First-principles data

With r²SCAN, we obtain for the hafnium manganese boride HfMn$_{3}$B$_{2}$ [#191] an ε$_{2}$^inter(3 eV) of 15 and an ε$_{2}$^inter(5 eV) of 9.9.
With HSE06, we obtain for the thallium chromium tin selenide Tl$_{3}$CrSn$_{2}$Se$_{6}$ [#12] a calculated band gap E$_{g}$ of 0.00 eV.
With r²SCAN, we obtain for Y$_{6}$O$_{5}$F$_{8}$ [#1] an energy separation between the two highest valence bands of 0.19 eV.
With r²SCAN, we obtain for the La-Zn compound La$_{2}$Zn [#12] a plasma frequency of 2.89 eV, a Fermi-surface rms average of v$_{F}$ of 3.25 ×10⁵ m/s, an interconnect figure of merit ρλ of 20.3 ×10⁻¹⁶ Ω m², a minimum plasma energy ħω_p of 2.83 eV, an ω$_{p}$,max of 2.98 eV and a resistivity–mean free path product along the best axis of 19.1 ×10⁻¹⁶ Ω m².
Calculations on the Nb-Fe compound NbFe$_{5}$ [#216] with r²SCAN yield an unscreened Drude plasma energy of 3.70 eV, a lowest plasmon excitation energy of 9.69 eV, a localized surface plasmon resonance quality factor −ε$_{1}$/ε$_{2}$ at 633 nm of 0.06, a solar absorptance at zero transmittance of 40 %, a luminous transmittance of a 10 nm thick film of 18 % and an avg. Im ε$_{inter}$ for λ from 800 to 2500 nm of 42.
Calculations on Tl2HgUBr8 [P2/m] with r2SCAN+U yield a U-projected spin moment magnitude from a calculation with spin-orbit coupling of 1.82 Bohr magnetons and a total spin moment M$_{spin}$ with spin–orbit coupling (SOC) of 1.89 μB per formula unit.
Calculations on Pd3In2Sb2 [P21/c] with HSE06 yield a calculated band gap E$_{g}$ of 0.00 eV.
Calculations on AgPoF$_{6}$ [#225] with r²SCAN yield a principal component of the electric field gradient at the silver site of 0.00 ×10²¹ V/m², a principal component of the electric field gradient at the polonium site of 0.00 ×10²¹ V/m², a principal component of the electric field gradient at the fluorine site of 15.8 ×10²¹ V/m² and a (V$_{xx}$ − V$_{yy}$)/V$_{zz}$ at the F site of 0.00.
Calculations on the thallium chromium plutonium oxide Tl$_{2}$CrPu$_{3}$O$_{12}$ [#12] with r2SCAN+U yield an onset of opposite-spin states below the top of the valence band of 0.63 eV and a spin splitting between the conduction band edges of 0.39 eV.
Calculations on BaNb$_{4}$O$_{5}$F [#123] with r²SCAN yield a Ba 5d partial density of states at the Fermi level per eV per Ba atom of 0.026, a Nb 4d partial density of states at the Fermi level per eV per Nb atom of 0.41, an O 2p partial density of states at the Fermi level per eV per O atom of 0.048 and a F 2p partial density of states at the Fermi level per eV per F atom of 0.012.
With r2SCAN+rVV10, we obtain for TlBrF$_{2}$ [#12] a calculated E$_{g}$^dir of 1.98 eV and a calculated E$_{g}$ (with SOC) of 1.79 eV.
Calculations on Sr$_{12}$P$_{6}$O [#148] with r2SCAN+rVV10 yield an enthalpy of formation of -1.23 eV/atom.